HfCp2Cl2 adsorbed on bare Cu(111) (coverage 1.14 per nm², intact) was studied in r2SCAN+rVV10, where its shortest interfacial Cl-Cu bond, adsorbate Cl to substrate Cu equals 2.49 Å, its largest change in hafnium-chlorine bond length on adsorption equals 0.070 Å and its largest change in hafnium-carbon bond length on adsorption equals -0.019 Å.